Calculated properties

formula  space group  case  theory  remark  result
TaNb3N4  P-6m2, #187  hafnium substituting for niobium (HfNb), 1/9 substitution  PBEsol  doubtful  density of states within about 0.4 eV of the Fermi level 0.203 states/eV per atom
Ir2PtNiSi4  Pm, #6  aluminum substituting for silicon (AlSi) (site 2 of 4), 1/16 substitution  PBE+rVV10L  doubtful: it includes the strain energy of another functional's geometry  substitution energy 0.00 eV
ZrSnS4  P2/m  sheet, 3 layers  PBE+D3(BJ)  -  mean distance to the nearest neighbour 2.557 Å; height between the outermost atoms 14.52 Å; mean spacing of the layers 5.784 Å
Ti3Ni3Al2  Pm, #6  copper substituting for nickel (CuNi) (site 2 of 3), x_Cu = 16.7%  PBEsol  -  lattice constant a 5.127 Å; lattice constant b 4.180 Å; lattice constant c 5.305 Å; mean distance from the doped site to its 14 nearest neighbours 2.784 Å; change in volume per atom 1.232 %